Computed values

formula	case	functional	remark	⁶⁷Zn quadrupolar coupling constant C_Q [MHz]
amorphous InGaZnO4 (cooled at 270 K/ps)	Zn atom (bonded to 4 O at 1.87 to 2.12 Å), defect-free, quenched sample 6	LAK on r2SCAN geometries	such values missed their lab check; a learned potential made the glass; the sign means little, as η is near 1	-31.7